| Compound | Space group | Case | Theory | Remark | Result |
|---|---|---|---|---|---|
| BaSrAlGe | Amm2 | - | MS-B86bl | - | formation energy -0.43 eV/atom |
| ordered ZnS0.5Se0.5 | #122 | -1% (110) biaxial strain | r2SCAN+D4 | - | volume 20.6 Å³/atom |
| MgRh2PtB | #123 | - | SevenNet-l3i5 (machine-learned potential) | without LO-TO splitting | highest zone-center phonon 599 cm-1 |
| AuCu4Pd | #216 | - | PET-OMat-S (machine-learned potential) | - | shear modulus (Hill average) 44.45 GPa; Young's modulus (Hill average) 120.7 GPa; elastic constant C11 183.2 GPa; elastic constant C12 120.0 GPa; elastic constant C44 55.91 GPa; Poisson's ratio (Hill average) 0.357 |
| Ga4Al3PAs6 | #160 | uniaxial strain ε = +1.5% along [0001] | r²SCAN | without LO-TO splitting | highest zone-center phonon 405 cm-1 |
| Au2AgZn | #123 | P = 8 GPa | WC | - | calculated band gap 0.00 eV |
| AgIn2SnBi | #156 | - | r²SCAN | - | density 8.009 g/cm³; mean distance to the nearest neighbour 2.905 Å; lattice constant a 4.567 Å; lattice constant c 7.636 Å; mean distance from the Ag site to its 7 nearest neighbours 2.908 Å |
| RbCu2VS4 | #40 | shear strain of +6.75% between the [100] and [010] directions | HSE | doubtful: a label or description may not fit the structure that was computed | longest distance from Rb to its first shell of neighbours 4.515 Å |
| Ag5Y | P4/mmm | - | HSE | - | formation energy -0.11 eV/atom |
| PdSiTe | #216 | - | HISS+SOC | - | density of states within about 0.2 eV of the Fermi level 0.097 states/eV per atom |
| Hg3As2BrCl | #1 | - | optB88-vdW | - | volume 30.1 Å³/atom |
| Pt3RhCu2Al6 | #107 | +1% (001) biaxial strain | PET-OMat-S (machine-learned potential) | - | volume 14.2 Å³/atom |
| AgTlTe | #187 | - | r²SCAN | - | lowest optical phonon at the zone centre (negative if imaginary) 28.39 cm⁻¹ |
| LaYAl2 | P4/mmm | - | PET-OMat-S (machine-learned potential) | without LO-TO splitting | highest zone-center phonon 209 cm-1 |
| Mg2CuGaSe4 | #121 | same cell size and shape as Mg2CuGaS4 | GGA-PBEsol | - | calculated band gap 1.65 eV |
| Ba2LuPO6 | #225 | - | PET-OMat-S (machine-learned potential) | - | bulk modulus 155 GPa |
| CuCdGaS3 | #8 | - | PET-OMAD-S (machine-learned potential) | - | lowest optical phonon at the zone centre (negative if imaginary) 57.17 cm⁻¹ |
| LaMnAsO6 | #149 | - | GGA-PBEsol | - | formation energy -2.20 eV/atom |
| Ta2VCN2 | #40 | - | HISS+SOC | - | density of states within about 0.4 eV of the Fermi level 0.166 states/eV per atom |
| TlAsF6 | R-3 | - | GGA-PBEsol | - | formation energy -2.15 eV/atom |
| LaRhH6 | #166 | - | SG4 | - | lowest optical phonon at the zone centre (negative if imaginary) 86.73 cm⁻¹; mean electronic relative permittivity 8.455; long-wavelength refractive index (mean over directions) 2.908; birefringence (extraordinary less ordinary index) -0.020 |
| Sc2GeSe | #166 | - | DFT-LDA | without LO-TO splitting | highest zone-center phonon 269 cm-1 |
| Na3Ag2AuF6 | #12 | -0.8% (001) biaxial strain | r2SCANh | - | calculated smallest direct gap 3.184 eV |
| TlSe-type InGaTe2 | I4/mcm | - | vdW-DF-cx | - | formation energy -0.28 eV/atom |
| half-Heusler LiMgP | F-43m | - | GGA-PBEsol | - | volume 17.7 Å³/atom |
| HfSnSe2Te2 | #12 | +2% (100) biaxial strain | r2SCAN+D3(BJ) | doubtful: this method may have relaxed the cell to another structure than the given one | density of states within about 0.2 eV of the Fermi level 0.396 states/eV per atom |
| GaBr2I | #2 | - | HSE06+D3 | - | lowest optical phonon at the zone centre (negative if imaginary) 18.88 cm⁻¹ |
| CaBiSe3 | #12 | - | HISS+SOC | - | calculated band gap 1.29 eV |
| CdIn4P4Se | R3m | - | GGA-PBEsol | - | lowest optical phonon at the zone centre (negative if imaginary) 31.57 cm⁻¹; lattice thermal conductivity across the c axis at 300 K 14.73 W/(m K); mean lattice thermal conductivity at 300 K with a single isotope of each element 12.89 W/(m K) |
| ordered AlZr0.5Ti0.5 | #99 | - | r2SCAN+rVV10 | - | formation energy -0.21 eV/atom |
| CaYCo2Ge2 | #12 | - | optB86b-vdW | - | density of states within about 0.4 eV of the Fermi level 0.819 states/eV per atom |
| SrCu2SiSe2Te2 | #5 | - | GGA-PBEsol | doubtful | hole mass (harmonic mean over directions) 0.999 m_e |